Calculated properties

Calculations on Ti₄CN₃ in Pm3̄m, cubic with r2SCAN yield a magnetization M of 0.00 μB per atom.

Calculations on AlNbO₄ in I4₁md, tetragonal with r2SCAN yield a magnetization M of 0.00 μB per atom.

With r2SCAN+U, we obtain for AgCuRhTiO₄ in P4/nmm, tetragonal a magnetization M of 0.12 μB per atom.

Calculations on Ca₃Sb in Cmcm, orthorhombic with r2SCAN yield a magnetization M of 0.00 μB per atom.

With r2SCAN, we obtain for Mn₂RuSn in I4̄m2, tetragonal a magnetization M of 0.00 μB per atom.

With r2SCAN, we obtain for Mn₂IrAl in Pmmn, orthorhombic a magnetization M of 0.00 μB per atom.

With r2SCAN+rVV10, we obtain for CoAlCrBSe₆ in R3, rhombohedral (remark: the magnetic order is undecided) a magnetization M of 0.17 μB per atom.

With r2SCAN, we obtain for BaNb2Co2As4 in P-6m2 a magnetization M of 0.00 μB per atom.

Calculations on KCrF₃ in I4/mcm, tetragonal with r2SCAN+U yield a magnetization M of 0.00 μB per atom.

Calculations on ZnZrN₂ in Pna2₁, orthorhombic with r2SCAN yield a magnetization M of 0.00 μB per atom.

Calculations on MoAuAsS in R3m, rhombohedral with r2SCAN+rVV10 yield a magnetization M of 0.00 μB per atom.

With r2SCAN+rVV10, we obtain for InAlNbTe₅ in P2₁, monoclinic (remark: the magnetic order is undecided) a magnetization M of 0.12 μB per atom.

With r2SCAN+rVV10, we obtain for Ni₆GaAs₅ in Pmmn, orthorhombic a magnetization M of 0.00 μB per atom.

Calculations on Sc₃WO₆ in R32, rhombohedral with r2SCAN+U yield a magnetization M of 0.00 μB per atom.

With r2SCAN, we obtain for VCu₂Zn in Pmma, orthorhombic a magnetization M of 0.00 μB per atom.

With r2SCAN, we obtain for Ti₈Co₂CuC₈ in Cmme, orthorhombic a magnetization M of 0.00 μB per atom.

With r2SCAN+rVV10, we obtain for Y₂ZnNiSe₅ in P1, triclinic a magnetization M of 0.00 μB per atom.

With r2SCAN, we obtain for SrMo₂O₅ in Cccm, orthorhombic a magnetization M of 0.00 μB per atom.

With r2SCAN, we obtain for Ta₁₂B₂N₅ in Cm, monoclinic a magnetization M of 0.00 μB per atom.

Calculations on Zn₄PF₅ in P2₁, monoclinic with r2SCAN+rVV10 yield a magnetization M of 0.00 μB per atom.

Calculations on Sn2TaO6 in P-3 with r2SCAN+rVV10 yield a magnetization M of 0.00 μB per atom.

With r2SCAN, we obtain for Hf₂SiN₄ in Fd3̄m, cubic a magnetization M of 0.00 μB per atom.

With r2SCAN, we obtain for CrVO4-type GaPO₄ a magnetization M of 0.00 μB per atom.

Calculations on BaZn3O4 in Pnma with r2SCAN yield a magnetization M of 0.00 μB per atom.